NbMnP2 (space group Pnma) by DFT (r2SCAN) -> average volume of niobium atoms by Bader partitioning 13.1 Å3, average volume of manganese atoms by Bader partitioning 10.5 Å3, average volume of phosphorus atoms by Bader partitioning 17.6 Å3